DFT results

## CaLaZn (space group I4mm), +1.6% uniaxial strain along [100]
LDA (VWN) results
density of states within about 0.2 eV of the Fermi level: 0.907 states/eV per atom
mean Fermi velocity: 2.626 10⁵ m/s

## CoAl$_6$Ge$_2$ (space group P$\bar{6}$, No. 174), [11$\bar{2}$0] axis strained uniaxially by -1.5%
DFT-LDA results
density of states within about 0.2 eV of the Fermi level: 0.321 states/eV per atom

## Sc5Ni (space group C2/m), at 8 GPa
HSE results
density of states within about 0.2 eV of the Fermi level: 0.796 states/eV per atom

## VW$_3$C$_2$N$_2$ (space group P3m1, No. 156)
AM05 results
density of states within about 0.2 eV of the Fermi level: 0.271 states/eV per atom

## Ti2NbAl5 (space group I4/mmm), +6.75% shear strain between [100] and [001]
BEEF-vdW results
density of states within about 0.2 eV of the Fermi level: 0.641 states/eV per atom

## WMo$_2$Ni (space group P4/mmm, No. 123)
r²SCAN results
density of states within about 0.2 eV of the Fermi level: 0.794 states/eV per atom
mean Fermi velocity: 5.215 10⁵ m/s
shear modulus (Hill average): 78.65 GPa
Young's modulus (Hill average): 214.7 GPa
elastic constant C11: 305.5 GPa
elastic constant C12: 244.3 GPa

## Y$_2$Al$_3$Si$_2$ (space group C2/m, No. 12)
GGA-PBEsol results
density of states within about 0.2 eV of the Fermi level: 0.297 states/eV per atom
shear modulus (Hill average): 70.56 GPa
Young's modulus (Hill average): 168.8 GPa
Poisson's ratio (Hill average): 0.196
longitudinal speed of sound in a polycrystal: 6.828 km/s
transverse speed of sound in a polycrystal: 4.198 km/s

## HfIr (space group Pm$\bar{3}$m, No. 221), fixed TiIr cell
vdW-DF-cx results
density of states within about 0.2 eV of the Fermi level: 0.783 states/eV per atom
mean Fermi velocity: 6.757 10⁵ m/s